{"compound": "Ca3InPd4", "space_group": "Im-3m", "method": "LDA", "B_0 [GPa]": 89}
{"compound": "Zn2SeTe", "space_group": "P3m1", "system": "at p = 0.5 GPa", "method": "Stillinger-Weber (force field)", "volume per atom [Å^3/atom]": 25}
{"compound": "W2Mo4C5Si", "space_group": "P3m1", "method": "PET-OMat-S (machine-learned potential)", "single-crystal elastic constant C44 [GPa]": 201.7, "Poisson's ratio (Hill)": 0.245, "polycrystalline P-wave velocity [km/s]": 7.425, "transverse acoustic velocity v_T in polycrystalline form [km/s]": 4.315, "Debye temperature from elastic constants [K]": 637.8}
{"compound": "LaNiAl4Ge2", "space_group": "R-3m", "system": "-1% biaxial strain in the (0001) plane", "method": "HSE06", "electronic density of states near the Fermi level (within about 0.2 eV) [states/eV per atom]": 0.169, "strain energy per atom [meV/atom]": 2.567, "avg. in-plane stress (+ = tension) [GPa]": -2.147}
{"compound": "wurtzite AlSb", "system": "(0001) biaxial strain, ε = +0.75%", "method": "LDA", "calculated E_g [eV]": 0.8, "lab value": "unstrained AlSb (phase not stated): band gap 1.6 eV (indirect, conduction minimum at X)"}
{"compound": "CsKGa2Pb2 intermetallic", "space_group": "P4mm", "method": "SCAN+rVV10", "remark": "doubtful", "electronic density of states near the Fermi level (within about 0.2 eV) [states/eV per atom]": 0.343}
{"compound": "indium gallium antimonide In2Ga5Sb7", "space_group": "R3m", "method": "r²SCAN", "ΔH_f [eV/atom]": -0.2}
{"compound": "TaMoS3Te", "space_group": "P3m1", "method": "LDA", "electronic density of states near the Fermi level (within about 0.2 eV) [states/eV per atom]": 0.721, "maximum site-projected spin moment [μB]": 0.000}
{"compound": "IrCuAl2 intermetallic", "space_group": "P-6m2", "system": "in the unit cell of NiCuAl2", "method": "PBEsol", "remark": "doubtful", "average Fermi velocity [10⁵ m/s]": 5.290}
{"compound": "Sr2Sc2O5", "space_group": "C2/m", "system": "at 10 GPa", "method": "rigid-ion Morse (force field)", "volume per atom [Å^3/atom]": 13}
{"compound": "yttrium indium bismuth carbide Y6InBiC2", "space_group": "Fm-3m", "method": "HSE06", "max. Γ phonon freq. (computed cell) [cm-1]": 471.4, "Poisson's ratio (Hill)": 0.187, "polycrystalline P-wave velocity [km/s]": 5.233, "transverse acoustic velocity v_T in polycrystalline form [km/s]": 3.246, "Debye temperature from elastic constants [K]": 371.8}
{"compound": "Zn3Sn3Sb5P", "space_group": "Cm", "method": "PBEsol", "remark": "doubtful: it relaxed to a cell whose proportions differ from the given one's by over 8%", "ΔH_f [eV/atom]": 0.0}
{"compound": "CuAlGaS3Br", "space_group": "Cm", "method": "PBEsol", "softest optical mode frequency at q = 0 (negative if unstable) [cm-1]": 50.75}
{"compound": "La2Co2GeSi", "space_group": "P4mm", "method": "N12", "electronic density of states near the Fermi level (within about 0.2 eV) [states/eV per atom]": 0.574, "spin polarisation of the electronic states near the Fermi level [%]": 30.23, "maximum site-projected spin moment [μB]": 0.392}
{"compound": "magnesium mercury zinc selenide MgHgZnSe3", "space_group": "P3m1", "system": "(11-20) biaxial strain, ε = -3%", "method": "r2SCAN+D4", "strain energy per atom [meV/atom]": 12.11, "avg. in-plane stress (+ = tension) [GPa]": -2.445}
{"compound": "BeGaB", "space_group": "F-43m", "method": "vdW-DF2", "volume per atom [Å^3/atom]": 11}
{"compound": "Rb2SrSnPbSe4", "space_group": "Cm", "method": "PET-MAD-S 1.6 (machine-learned potential)", "G_H [GPa]": 9.87, "Young's modulus E in the Hill approximation [GPa]": 25.43, "max. Γ phonon freq. (computed cell) [cm-1]": 197.7, "mixing enthalpy with respect to C2/m Rb2SrSn2Se4 and C2/m Rb2SrPb2Se4 [meV/atom]": -0.899, "Poisson's ratio (Hill)": 0.288, "polycrystalline P-wave velocity [km/s]": 2.614}
{"compound": "CdSiP2", "space_group": "I-42d", "method": "r²SCAN", "single-crystal elastic constant C44 [GPa]": 58.59, "max. Γ phonon freq. (computed cell) [cm-1]": 478.5, "Poisson's ratio (Hill)": 0.281, "polycrystalline P-wave velocity [km/s]": 5.971, "transverse acoustic velocity v_T in polycrystalline form [km/s]": 3.295, "Debye temperature from elastic constants [K]": 394.9, "lab value": "Debye temperature 282 K (chalcopyrite)"}
{"compound": "Ir4Sn3Pb5 intermetallic", "space_group": "P-43m", "method": "r²SCAN", "volume per atom [Å^3/atom]": 23}
{"compound": "strontium scandium niobium oxide Sr2ScNbO6", "space_group": "Fm-3m", "method": "PBEsol", "remark": "without LO-TO splitting", "highest phonon wavenumber at q = 0 (without LO–TO splitting) [cm-1]": 853}
{"compound": "Rb4SeS5", "space_group": "Cm", "method": "DD-RSH-CAM", "calculated minimum direct energy gap [eV]": 3.354}
{"compound": "beryllium cadmium sulfide BeCd3S4", "space_group": "P-43m", "system": "(001) biaxial strain, ε = +1%", "method": "MACE-MPA-0+D3(BJ) (machine-learned potential)", "volume per atom [Å^3/atom]": 22}
{"compound": "K6OPo2", "space_group": "P-3m1", "method": "rev-vdW-DF2", "hole effective mass (harmonic mean over directions) [m_0]": 0.722}
{"compound": "Y2CuGa intermetallic", "space_group": "P4/mmm", "method": "PBEsol", "ΔH_f [eV/atom]": -0.4}
{"compound": "rubidium sodium indium iodide Rb2NaInI4", "space_group": "P2/m", "system": "(100) biaxial strain, ε = +1.5%", "method": "r2SCAN+D3(BJ)-ATM", "calculated E_g [eV]": 3.1}
{"compound": "In3Ga2P3Sb2", "space_group": "R3m", "system": "uniaxial strain ∥ [1-100]: +2%", "method": "PET-OMat-S+D3(BJ) (machine-learned potential)", "remark": "without LO-TO splitting", "highest phonon wavenumber at q = 0 (without LO–TO splitting) [cm-1]": 346}
{"compound": "WTaNbMo3 intermetallic", "space_group": "Cmm2", "method": "PET-MAD-S 1.6 (machine-learned potential)", "B_0 [GPa]": 174}
{"compound": "magnesium mercury selenide Mg3HgSe4", "space_group": "P-43m", "method": "PET-MAD-S 1.6 (machine-learned potential)", "B_0 [GPa]": 47}
{"compound": "magnesium cadmium sulfide MgCdS2", "space_group": "Cm", "method": "r2SCAN+D3(BJ)", "calculated E_g [eV]": 2.6}
{"compound": "lanthanum oxide La2O3", "space_group": "R-3c", "method": "PET-OMAD-S (machine-learned potential)", "G_H [GPa]": 25.02, "Young's modulus E in the Hill approximation [GPa]": 66.98, "energy relative to the P-3m1 phase [meV/atom]": 4.94, "Poisson's ratio (Hill)": 0.339, "polycrystalline P-wave velocity [km/s]": 4.127, "transverse acoustic velocity v_T in polycrystalline form [km/s]": 2.039}
{"compound": "BiSbNb2O8", "space_group": "Cm", "method": "HSE06", "volumetric mass density [g/cm^3]": 6.311, "average nearest-neighbor distance [Å]": 1.954, "lattice parameter a [Å]": 14.96, "lattice parameter b [Å]": 3.902, "c lattice constant [Å]": 5.810, "cell angle beta (conventional cell) [degrees]": 90.97}
{"compound": "MoAu3 intermetallic", "space_group": "P6_3/mmc", "system": "in the unit cell of MoIr3", "method": "TPSS", "electronic density of states near the Fermi level (within about 0.2 eV) [states/eV per atom]": 0.946}